First-principles data

At the transition-state theory on HSE06-D3(BJ)//r²SCAN+rVV10 level, the reaction O-H* + MoCl5 → O-MoCl4* + HCl at a full inhibitor layer of butylphosphonic acid (bound by BuPO3H2 + OH* → PC4H10O3* + H2O; 3.4 per nm²), less one molecule per cell, on amorphous SiO2 with 4.1 OH/nm² (lateral cell area 1.45 nm², under 10 Pa of gas) (remark: not checked against measurements; from a constrained structure, not a true saddle; one patch of a glass that a learned potential made; the separated products may be too high; the slab has a lower form; with estimated vibrations) shows a log10 of net reaction events per site per second at 250 °C, disregarding competing reactions of -6.9, a log10 of net reaction events per site per second at 400 °C, disregarding competing reactions of -2.8 and a log10 of net reaction events per site per second at 550 °C, disregarding competing reactions of -2.2.